Task: estimate the HSE result for N on O's site in anatase TiO2 (I41/amd) (charge +2, spin 1/2, about Cs symmetry, nucleus: Ti with 5 O at 1.84 to 2.09 Å and 1 N at 1.97 Å, 1.97 Å from the atom with the most spin) (remark: this charge is never the stable one).
Answer: isotropic ⁴⁷Ti hyperfine coupling a 4.05 MHz, axial ⁴⁷Ti hyperfine coupling b (A∥ = a + 2b) 0.23 MHz, quadrupole coupling eQVzz/h of ⁴⁷Ti 32.6 MHz, field-gradient asymmetry η 0.22, net spin on the atom (in its Voronoi cell) -0.023 electrons and net s spin on the atom (in its PAW sphere) -0.002 electrons